| Formula | Case | Functional | Remark | Result |
|---|---|---|---|---|
| amorphous phase of In-Ga-Zn-O with 1:1:2 cation stoichiometry | Ga atom (bonded to 4 O; 3.39 Å from the defect) at an O vacancy holding two H (charge 0; as two H on metals; the missing O was bonded to 2 In and 2 Zn; nearest metals Zn at 1.8 Å, In at 2.2 Å, In at 2.4 Å, Zn at 3.0 Å and Ga at 3.4 Å) | r²SCAN | such values missed their lab check; a learned potential made the glass | C_Q(⁷¹Ga) -11.1 MHz; EFG asymmetry parameter η 0.62 |
| amorphous InGaZnO4 | Ga atom (neighbours O at 1.81, 1.83, 1.89 and 1.89 Å; nearest metal In at 2.98 Å; 2.45 Å from the defect) at an O vacancy (charge +2; the missing O was bonded to 2 In and 1 Zn; nearest metals In at 2.2 Å, Ga at 2.4 Å, Zn at 2.7 Å, Ga at 3.0 Å and In at 3.0 Å) | r²SCAN | such values missed their lab check; a learned potential made the glass | C_Q(⁷¹Ga) -22.8 MHz; EFG asymmetry parameter η 0.39 |
| amorphous phase of In-Ga-Zn-O with 1:3:2 cation stoichiometry | Ga atom (with a share of the trapped electrons; neighbours O at 1.90, 1.92 and 1.93 Å; nearest metal Ga at 2.57 Å; 1.55 Å from the defect) at an O vacancy (charge 0; the missing O was bonded to 2 Ga and 1 Zn; nearest metals Ga at 1.5 Å, Ga at 1.8 Å, Zn at 2.7 Å, Ga at 3.4 Å and Zn at 3.5 Å) | HSE06 on r²SCAN geometries | such values missed their lab check; a learned potential made the glass | C_Q(⁷¹Ga) -15.9 MHz; EFG asymmetry parameter η 0.47 |
| amorphous phase of In-Ga-Zn-O with 4:2:3 cation stoichiometry | Ga atom (bonded to 4 O; 3.45 Å from the defect) at an O vacancy holding one H (charge -1; as H on metal; the missing O was bonded to 2 In and 1 Zn; nearest metals In at 1.7 Å, In at 2.1 Å, Zn at 2.1 Å, In at 3.4 Å and In at 3.5 Å) | r²SCAN | such values missed their lab check; a learned potential made the glass; metals trap two of the electrons, and in HSE06 such forms are almost never as stable as charge +1 | C_Q(⁷¹Ga) -9.6 MHz; EFG asymmetry parameter η 0.44 |
| gallium zinc oxide (amorphous, 2 Ga per 1 Zn) | Ga atom (bonded to 5 O; 2.89 Å from the defect) at interstitial H (charge -1; as H on metal; nearest metals Ga at 1.6 Å, Ga at 2.1 Å, Ga at 2.9 Å, Zn at 3.1 Å and Zn at 3.2 Å) | HSE06 on r²SCAN geometries | such values missed their lab check; a learned potential made the glass; usually not the lowest form at this charge; includes a lasting rearrangement of the glass | C_Q(⁷¹Ga) -24.7 MHz |
| indium gallium oxide (amorphous, 3 In per 1 Ga) | Ga atom (neighbours O at 1.82, 1.87, 2.06 and 2.34 Å; H at 1.55 Å; nearest metal Ga at 2.87 Å; 1.55 Å from the defect) at an O vacancy holding two H (charge 0; as two H on metals; the missing O was bonded to 1 In and 2 Ga; nearest metals Ga at 1.9 Å, Ga at 2.0 Å, In at 2.3 Å, In at 3.2 Å and Ga at 3.2 Å) | r²SCAN | such values missed their lab check; a learned potential made the glass; the sign means little, as η is near 1 | C_Q(⁷¹Ga) -34.0 MHz; EFG asymmetry parameter η 0.92 |
| amorphous In-Ga-Zn oxide (In:Ga:Zn = 3:2:1) | Ga atom (bonded to 4 O at 1.83 to 1.88 Å), defect-free, quenched sample 1 | HSE06 on r²SCAN geometries | such values missed their lab check; a learned potential made the glass | C_Q(⁷¹Ga) 18.3 MHz |
| indium gallium oxide (amorphous, 1 In per 5 Ga) | Ga atom (bonded to 4 O; 3.36 Å from the defect) at an O vacancy holding one H (charge +1; as H on metal; the missing O was bonded to 3 Ga; nearest metals Ga at 1.9 Å, Ga at 2.1 Å, Ga at 2.3 Å, In at 3.0 Å and Ga at 3.4 Å) | HSE06 on r²SCAN geometries | such values missed their lab check; a learned potential made the glass | C_Q(⁷¹Ga) 20.7 MHz |